{"compound": "C14H14BrNO5", "space_group": "P2_1, no. 4", "method": "r2SCAN+rVV10", "electron mass (along b) [m_e]": 6.5}
{"compound": "CaPtF5", "space_group": "C2/c", "method": "r2SCAN", "electron mass (along c) [m_e]": 0.64, "electron mass (along b) [m_e]": 5.5}
{"compound": "La6MgGe2S14", "space_group": "P3", "method": "r2SCAN", "electron mass (in the ab plane) [m_e]": 1.6, "electron mass (along c) [m_e]": 0.70}
{"compound": "LiGa2SbO6", "space_group": "C2/c", "method": "r2SCAN", "electron mass (at 8° from [10−1]) [m_e]": 0.31, "electron mass (at 25° from [101]) [m_e]": 0.35, "electron mass (along b) [m_e]": 0.38}
{"compound": "LuBiO4", "space_group": "I4_1/a, no. 88", "method": "r2SCAN", "electron mass (in the ab plane) [m_e]": 0.32, "electron mass (along c) [m_e]": 0.35}
{"compound": "Na3Mg2NpS6", "space_group": "C2/m, no. 12", "method": "r2SCAN", "electron mass (along a) [m_e]": 2.9, "electron mass (along b) [m_e]": 10}
{"compound": "BaRhPuO6", "space_group": "P-31c", "method": "r2SCAN", "electron mass (in the ab plane) [m_e]": 4.6}
{"compound": "ZnSb4(NH3)6S7", "space_group": "P-1, no. 2", "method": "r2SCAN+rVV10", "electron mass (at 6° from [110]) [m_e]": 0.33, "electron mass (at 22° from [1−10]) [m_e]": 1.9, "electron mass (normal to the ab plane) [m_e]": 9.8}